First-principles data

| Compound | Symmetry | Functional | Result |
|---|---|---|---|
| triclinic C₆H₁₇NO₂P₂ | P-1, No. 2 | r²SCAN + SOC | valence spin splitting 0.00 meV; valence spin splitting coefficient α 0.00 eV Å; conduction spin splitting 0.00 meV; conduction spin splitting coefficient α 0.00 eV Å |
| C19H16ClNO3 | P21 | r²SCAN + SOC | valence spin splitting 2 meV; conduction spin splitting 0.00 meV |
| monoclinic Rb₂Sr₂UO₆ | C2/m, No. 12 | r²SCAN + SOC | valence spin splitting 0.00 meV; valence spin splitting coefficient α 0.00 eV Å; conduction spin splitting 0.00 meV; conduction spin splitting coefficient α 0.00 eV Å |
| monoclinic ordered Ba₀.₅Sr₀.₅BiO₃ | P2₁, No. 4 | r²SCAN + SOC | valence spin splitting 3 meV; conduction spin splitting 76 meV; conduction spin splitting coefficient α 0.99 eV Å |
| rhombohedral Tl₂PbMgO₆ | R3, No. 146 | r²SCAN + SOC | valence spin splitting 59 meV; conduction spin splitting 0.00 meV; conduction spin splitting coefficient α 0.07 eV Å |
| monoclinic TlAcGeS₄ | P2₁/m, No. 11 | r²SCAN + SOC | valence spin splitting 0.00 meV; valence spin splitting coefficient α 0.00 eV Å; conduction spin splitting 0.00 meV; conduction spin splitting coefficient α 0.00 eV Å |
| K2TlScBr6 | R3 | r²SCAN + SOC | valence spin splitting 3 meV; conduction spin splitting 13 meV; conduction spin splitting coefficient α 0.17 eV Å |
| orthorhombic MoO₂F₂ | Cmcm, No. 63 | r²SCAN + SOC | valence spin splitting 0.00 meV; valence spin splitting coefficient α 0.00 eV Å; conduction spin splitting 0.00 meV; conduction spin splitting coefficient α 0.00 eV Å |
| C9H15N3O | P-1 | r²SCAN + SOC | valence spin splitting 0.00 meV; valence spin splitting coefficient α 0.00 eV Å; conduction spin splitting 0.00 meV; conduction spin splitting coefficient α 0.00 eV Å |
| monoclinic XeNO₃F | P2₁/c, No. 14 | r²SCAN + SOC | valence spin splitting 0.00 meV; valence spin splitting coefficient α 0.00 eV Å; conduction spin splitting 0.00 meV; conduction spin splitting coefficient α 0.00 eV Å |
| keatite SiO₂ | - | r²SCAN + SOC | valence spin splitting 0.00 meV; conduction spin splitting 0.00 meV |
| monoclinic Mg₃ZrTi₂N₆ | C2/m, No. 12 | r²SCAN + SOC | valence spin splitting 0.00 meV; valence spin splitting coefficient α 0.00 eV Å; conduction spin splitting 0.00 meV; conduction spin splitting coefficient α 0.00 eV Å |
| Cs4NiP2S8 | P-1 | r²SCAN + SOC | valence spin splitting 0.00 meV; valence spin splitting coefficient α 0.00 eV Å; conduction spin splitting 0.00 meV; conduction spin splitting coefficient α 0.00 eV Å |
| orthorhombic CsBa₂BiO₅ | Immm, No. 71 | r²SCAN + SOC | valence spin splitting 0.00 meV; valence spin splitting coefficient α 0.00 eV Å; conduction spin splitting 0.00 meV; conduction spin splitting coefficient α 0.00 eV Å |
| Mg2VN3 | Cmc21 | r²SCAN + SOC | valence spin splitting 0.00 meV; conduction spin splitting 0.00 meV |
| orthorhombic ordered Li₂Sr₀.₅Ca₀.₅SiO₄ | Pbcm, No. 57 | r²SCAN + SOC | valence spin splitting 0.00 meV; valence spin splitting coefficient α 0.00 eV Å; conduction spin splitting 0.00 meV; conduction spin splitting coefficient α 0.00 eV Å |
| trigonal Cs₃HgZn₂F₉ | P-3m1, No. 164 | r²SCAN + SOC | valence spin splitting 0.00 meV; valence spin splitting coefficient α 0.00 eV Å; conduction spin splitting 0.00 meV; conduction spin splitting coefficient α 0.00 eV Å |
| SrGe3Cl8 | Cm | r²SCAN + SOC | valence spin splitting 5 meV; conduction spin splitting 14 meV; conduction spin splitting coefficient α 0.33 eV Å |
| hexagonal AgCoS₂ | P6₃/mmc, No. 194 | r²SCAN + SOC | valence spin splitting 0.00 meV; valence spin splitting coefficient α 0.00 eV Å; conduction spin splitting 0.00 meV; conduction spin splitting coefficient α 0.00 eV Å |
| monoclinic Na₂In₂S₃ | C2/m, No. 12 | r²SCAN + SOC | valence spin splitting 0.00 meV; valence spin splitting coefficient α 0.00 eV Å; conduction spin splitting 0.00 meV; conduction spin splitting coefficient α 0.00 eV Å |
| rhombohedral KCd₂IO₆ | R3, No. 146 | r²SCAN + SOC | valence spin splitting 9 meV; conduction spin splitting 0.00 meV |
| BaY3F11 | P-1 | r²SCAN + SOC | valence spin splitting 0.00 meV; valence spin splitting coefficient α 0.00 eV Å; conduction spin splitting 0.00 meV; conduction spin splitting coefficient α 0.00 eV Å |
| tetragonal CsTlTe₂ | I4/mcm, No. 140 | r²SCAN + SOC | valence spin splitting 0.00 meV; valence spin splitting coefficient α 0.00 eV Å; conduction spin splitting 0.00 meV; conduction spin splitting coefficient α 0.00 eV Å |
| rhombohedral KLaTeSe | R3m, No. 160 | r²SCAN + SOC | valence spin splitting 0.00 meV; conduction spin splitting 0.00 meV; conduction spin splitting coefficient α 0.05 eV Å |
| rhombohedral Li₂LaIO₆ | R-3, No. 148 | r²SCAN + SOC | valence spin splitting 0.00 meV; valence spin splitting coefficient α 0.00 eV Å; conduction spin splitting 0.00 meV; conduction spin splitting coefficient α 0.00 eV Å |
| triclinic C₁₈H₁₀O₃S₃ | P-1, No. 2 | r²SCAN + SOC | valence spin splitting 0.00 meV; valence spin splitting coefficient α 0.00 eV Å; conduction spin splitting 0.00 meV; conduction spin splitting coefficient α 0.00 eV Å |
| triclinic Sr₆Sb₂O₁₁ | P1, No. 1 | r²SCAN + SOC | valence spin splitting 0.00 meV; conduction spin splitting 0.00 meV |
| monoclinic KSrBP₂O₈ | Cc, No. 9 | r²SCAN + SOC | valence spin splitting 0.00 meV; conduction spin splitting 0.00 meV |
| Bi2S2ICl | Pmm2 | r²SCAN + SOC | valence spin splitting 220 meV; conduction spin splitting 270 meV |
| monoclinic NaPb₂InCl₈ | P2/m, No. 10 | r²SCAN + SOC | valence spin splitting 0.00 meV; valence spin splitting coefficient α 0.00 eV Å; conduction spin splitting 0.00 meV; conduction spin splitting coefficient α 0.00 eV Å |
| orthorhombic RbCa₂ReN₄ | Pmn2₁, No. 31 | r²SCAN + SOC | valence spin splitting 0.00 meV; conduction spin splitting 5 meV |
| C2H2F3NO | P212121 | r²SCAN + SOC | valence spin splitting 2 meV; conduction spin splitting 0.00 meV |